First-principles data

At the rev-vdW-DF2 level, Mo(HF)(NH)F adsorbed on Mo/N-terminated β-Mo2N(001) (remark: some starts fell apart, so it may be short-lived) shows a d(N–H) in the adsorbate of 1.02 Å.